Compound & Symmetry & System & Method & Density [g/cm³] & Mean distance to the nearest neighbour [Å] \\
\hline
monoclinic Cr$_{3}$KO$_{8}$ & C2/m & (010)-layered antiferromagnetic order & DFT-PBE & 2.837 & 1.779 \\